Simulation summary

V₂GaC MAX phase was studied in r²SCAN, where its average linear CTE at 100 K equals 3.5 10⁻⁶/K, its average linear CTE at 200 K equals 6.2 10⁻⁶/K, its average linear CTE at 300 K equals 7.5 10⁻⁶/K, its average linear CTE at 400 K equals 8.1 10⁻⁶/K, its average linear CTE at 500 K equals 8.5 10⁻⁶/K and its average linear CTE at 700 K equals 8.9 10⁻⁶/K.
Within r²SCAN+rVV10, MnSbS₂Br in C2/m, monoclinic is found to have a maximum phonon frequency of 335 cm^-1 and a highest longitudinal-optic mode frequency at the Brillouin zone centre of 335 cm^-1.
MgPdO₃ in R3c, rhombohedral was studied in r²SCAN, where its mean LO phonon frequency ωLO equals 72 meV.
Within r²SCAN, KHC₄O₄Cl₂ in P1, triclinic (remark: signs depend on the cell's orientation) is found to have a piezoelectric coefficient e11 of 0.04 C/m2, a piezoelectric coefficient e12 of 0.01 C/m2, a piezoelectric coefficient e13 of 0.01 C/m2, a piezoelectric coefficient e14 of 0.00 C/m2, a piezoelectric coefficient e15 of -0.11 C/m2 and a piezoelectric coefficient e16 of 0.00 C/m2.
CuGa2AsSe2 in I-4m2 was studied in r²SCAN, where its √⟨u²⟩ per Cartesian component for Cu at 0 K equals 0.053 angstrom, its √⟨u²⟩ per Cartesian component for Ga at 0 K equals 0.043 angstrom, its √⟨u²⟩ per Cartesian component for As at 0 K equals 0.040 angstrom and its √⟨u²⟩ per Cartesian component for Se at 0 K equals 0.041 angstrom.
Within r²SCAN, Zr5Ge3 in P63/mcm (at 300 K) is found to have a median phonon mean free path for heat conduction of 46 nm, a v_median of heat-carrying phonons of 2.8 km/s and a median relaxation time of heat-carrying phonons of 18 ps.
Within r²SCAN+rVV10, Cu2InGaTe2Se2 in C2 is found to have a constant-volume specific heat capacity at 298 K of 0.264 J/(g K).
Sr₂YbSbO₆ in P2₁/c, monoclinic (at 300 K) was studied in r²SCAN, where its lattice thermal conductivity κL equals 3.6 W m-1 K-1, its lattice thermal conductivity κ_pure of isotopically pure material equals 3.6 W m-1 K-1, its κ_lat (grain size 100 nm) equals 2.6 W m-1 K-1, its lattice thermal diffusivity equals 1.5 mm²/s, its volumetric specific heat at constant volume equals 2.44 MJ/(m³ K) and its Cv-weighted anharmonic phonon linewidth as % of frequency equals 2.5.